{"compound": "GaTi₂S", "space_group": "R3m", "method": "SevenNet-l3i5 (machine-learned potential)", "volume [Å³ per atom]": 16}
{"compound": "AlZn₃MgLi", "space_group": "R3m", "method": "vdW-DF2", "volume [Å³ per atom]": 18}
{"compound": "HgCaF₄", "space_group": "P4/mmm", "method": "SOGGA", "volume [Å³ per atom]": 14}
{"compound": "CdNaP", "space_group": "P4/nmm", "method": "HSE06", "volume [Å³ per atom]": 22}